Computed values

LiScF4 in I41/a, (001) surface | r²SCAN | surface energy γ 0.54 J/m^2
675 °C-annealed WS2 with a MoS2 content of 25% and niobium doping of 10^20.62 cm⁻³ (growth conditions: 1000 °C, anion share 1, 10^−4 bar hydrogen) | HSE06 defect energies with mass action (remark: hydrogen from H2 or its compound with the anion, whichever gives it the lower chemical potential) | log₁₀ of the valence-band hole concentration in cm⁻³ 20.62 | chemical potential excess over saturation 0.139 eV
(114) β-BaCu2S2 surface | r2SCAN+rVV10 | surface energy γ 0.76 J/m^2
trigonal KAlPH in P3m1 | r²SCAN | calculated energy gap 2.86 eV